Calculated properties

- amorphous 3:2:1 indium-gallium-zinc oxide, O atom (neighbours In at 2.06 Å (which has 5 O), In at 2.07 Å (6 O), In at 2.14 Å (6 O)), defect-free, quenched sample 5, 1 eV broadening, energy scale calibrated to ZnO's measured peak: LAK with a full core hole on r2SCAN geometries (remark: such values missed their lab check; a learned potential made the glass) onset of the O K-edge absorption (where the cross-section reaches 0.25 Mb) 531.35 eV, centroid of the O K-edge absorption (over 528 to 548 eV) 538.42 eV, peak energy of the O K-edge absorption (1st of 3 peaks) 532.9 eV, peak energy of the O K-edge absorption (2nd of 3 peaks) 537.7 eV, peak energy of the O K-edge absorption (3rd of 3 peaks) 541.0 eV
- amorphous 2:1:2 indium-gallium-zinc oxide, O atom (neighbours Ga at 1.86 Å (which has 5 O), Zn at 2.01 Å (4 O), In at 2.08 Å (5 O)), defect-free, quenched sample 5, 1 eV broadening, energy scale calibrated to ZnO's measured peak: r2SCAN with half a core hole (remark: such values missed their lab check; a learned potential made the glass) onset of the O K-edge absorption (where the cross-section reaches 0.25 Mb) 531.62 eV, centroid of the O K-edge absorption (over 528 to 548 eV) 538.64 eV, peak energy of the O K-edge absorption (1st of 3 peaks) 534.8 eV, peak energy of the O K-edge absorption (2nd of 3 peaks) 536.2 eV, peak energy of the O K-edge absorption (3rd of 3 peaks) 542.8 eV